Within HSE06+D3(BJ), C18H12N2S2 (space group P-1) is found to have a calculated min. direct gap of 1.325 eV.